PBE+D3(BJ) predicts that ordered In0.5Ga0.5Te (Pm, no. 6) has a density of 5.638 g/cc, a mean NN distance of 2.652 Å, an a of 7.281 Å, a unit-cell edge length b of 4.189 Å, a unit-cell edge length c of 8.829 Å and an angle β between the conventional lattice vectors a and c of 105.9 degrees. GGA-PBE gives Zn2Sb (P4/nmm, no. 129) a density of 6.647 g/cc, a mean NN distance of 2.822 Å, an a of 4.442 Å and a mean first-shell distance at the Zn site of 2.957 Å. GGA-PBEsol predicts that SrPbTi2O6 (Fm-3m, no. 225) has a density of 6.773 g/cc, a mean NN distance of 2.115 Å, an a of 7.814 Å and a mean Pb-site bond distance (CN = 12) of 2.763 Å. GGA-PBEsol gives SnGe3C4 (P3m1) a density of 6.203 g/cc, a mean NN distance of 1.990 Å, an a of 3.308 Å, a unit-cell edge length c of 10.87 Å and a mean Ge-site bond distance (CN = 4) of 2.003 Å. r²SCAN predicts that ordered Ge0.75Sn0.25O2 (P2/m, no. 10) has a density of 6.417 g/cc, a mean NN distance of 1.905 Å, an a of 4.488 Å, a unit-cell edge length b of 2.966 Å, a unit-cell edge length c of 9.033 Å and an angle β between the conventional lattice vectors a and c of 90.35 degrees. PBE+D3(BJ) predicts that AlGa2N3 (P3m1, no. 156) has a density of 5.453 g/cc, a mean NN distance of 1.918 Å, an a of 3.091 Å, a unit-cell edge length c of 15.35 Å and a mean Ga-site bond distance (CN = 3) of 1.941 Å. GGA-PBEsol gives BN (P-6m2) a density of 3.565 g/cc, a mean NN distance of 1.799 Å, an a of 2.453 Å, a unit-cell edge length c of 2.218 Å and a minimum B–neighbor distance d_min of 1.799 Å. As measured, BN (amorphous) has a density of 2.28 g/cm³. r²SCAN gives Ti3Ta2VN6 (Amm2, no. 38) a density of 9.076 g/cc, a mean NN distance of 2.124 Å, an a of 5.287 Å, a unit-cell edge length b of 2.924 Å, a unit-cell edge length c of 15.16 Å and a mean Ta-site bond distance (CN = 6) of 2.165 Å. GGA-PBEsol gives rocksalt LiH (+1% equibiaxial strain in (001)) a density of 0.827 g/cc, a mean NN distance of 1.982 Å, a minimum first-shell distance around Li of 1.982 Å, a first-shell Li bond distance (max.) of 2.006 Å and a relative change in the (001) interplanar spacing of -0.225 %. Measurements on unstrained LiH (cubic, Fm-3m) find a density of 0.78 g/cm³ (298 K). PBE+D3(BJ) gives ZrSeTe (P3m1) a density of 6.229 g/cc, a mean NN distance of 2.749 Å, an a of 3.800 Å, a unit-cell edge length c of 6.347 Å and a mean Zr-site bond distance (CN = 6) of 2.788 Å. GGA-PBE gives Al3Fe (Pm-3m, no. 221) (-1.2% equibiaxial strain in (110)) (remark: doubtful) a density of 4.219 g/cc, a mean NN distance of 2.652 Å, a minimum first-shell distance around Fe of 2.652 Å, a first-shell Fe bond distance (max.) of 2.708 Å and a relative change in the (110) interplanar spacing of 0.886 %. When unstrained Al3Fe (C2/m) is measured, the density is 3.89 g/cm³. r²SCAN predicts that Cs5Sr2Bi3 (I4/mmm, no. 139) has a density of 4.735 g/cc, a mean NN distance of 3.798 Å, an a of 6.035 Å, a unit-cell edge length c of 28.24 Å and a mean first-shell distance at the Cs site of 4.155 Å. r²SCAN predicts that ScIn2GaN4 (C2/m, no. 12) has a density of 7.157 g/cc, a mean NN distance of 2.218 Å, an a of 10.60 Å, a unit-cell edge length b of 3.203 Å, a unit-cell edge length c of 5.553 Å and an angle β between the conventional lattice vectors a and c of 99.75 degrees. GGA-PBE gives PbGa2Te4 (I-4m2, no. 119) a density of 6.451 g/cc, a mean NN distance of 2.791 Å, an a of 6.133 Å, a unit-cell edge length c of 11.73 Å and a mean Ga-site bond distance (CN = 6) of 2.963 Å. GGA-PBEsol gives Pb2SnHgTe4 (P4/mmm, no. 123) a density of 8.247 g/cc and a mean NN distance of 3.140 Å. PBE+D3(BJ) gives AuBiAsF (P3m1) (remark: doubtful: the cell's symmetry or starting geometry may have kept it from a lower structure) a density of 8.656 g/cc, a mean NN distance of 2.471 Å, an a of 4.260 Å, a unit-cell edge length c of 6.102 Å and a mean As-site bond distance (CN = 4) of 2.553 Å. GGA-PBEsol predicts that NaSr2O6Br (Fm-3m, no. 225) has a density of 5.008 g/cc, a mean NN distance of 2.028 Å, an a of 7.917 Å and a mean Br-site bond distance (CN = 6) of 1.786 Å. GGA-PBEsol predicts that Sc2V2NiCu (P4/mmm, no. 123) has a density of 5.780 g/cc, a mean NN distance of 2.651 Å, an a of 2.950 Å, a unit-cell edge length c of 10.36 Å and a mean Cu-site bond distance (CN = 12) of 2.843 Å. GGA-PBEsol predicts that VRuO3 (R32) has a density of 6.864 g/cc, a mean NN distance of 1.964 Å, an a of 4.654 Å, a unit-cell edge length c of 15.48 Å and a mean Ru-site bond distance (CN = 6) of 2.037 Å. GGA-PBEsol gives altaite (PbTe) (+1% equibiaxial strain in (001)) a density of 8.154 g/cc, a mean NN distance of 3.219 Å, a minimum first-shell distance around Te of 3.219 Å, a first-shell Te bond distance (max.) of 3.254 Å and a relative change in the (001) interplanar spacing of -0.074 %. Experimentally, unstrained PbTe (Fm-3m) has a density of 8.16 g/cm³ (given as specific gravity). GGA-PBE predicts that MgPb (R-3m) has a density of 7.174 g/cc, a mean NN distance of 3.192 Å, an a of 3.559 Å, a unit-cell edge length c of 14.66 Å and a mean Mg-site bond distance (CN = 12) of 3.375 Å. r²SCAN gives Cd2HfZrO6 (Fm-3m) a density of 7.189 g/cc, a mean NN distance of 2.208 Å, an a of 8.171 Å and a mean Cd-site bond distance (CN = 12) of 2.889 Å. LDA predicts that TiMoCN (P3m1, no. 156) has a density of 7.368 g/cc, a mean NN distance of 2.119 Å, an a of 2.891 Å, a unit-cell edge length c of 5.287 Å and a mean Ti-site bond distance (CN = 6) of 2.139 Å. GGA-PBEsol gives YMn2Si2 (I4/mmm, no. 139) a density of 5.599 g/cc, a mean NN distance of 2.465 Å, an a of 3.845 Å, a unit-cell edge length c of 10.23 Å and a mean Y-site bond distance (CN = 16) of 3.092 Å. In experiments on it, the density is 5.18 g/cm³ (ThCr2Si2 type, powder, 293 K, from lattice constants, neutron diffraction) and a = 3.923, c = 10.446 Å (ThCr2Si2 type, powder, X-ray diffraction).